Simulation summary

Co (P63/mmc), step along [0001] on the (10-10) surface, unreconstructed, terrace ending in a close pair of planes, one layer high, from the vicinal (3-1-20) surface with terraces 6.1 Å wide, lowest-energy edge termination in PBEsol, whose least coordinated atom is Co with 7 neighbours; LDA on rescaled PBEsol geometries (remark: such dipoles came out smaller than the few measured ones); step dipole moment per period (positive if it lowers the work function) 0.182 D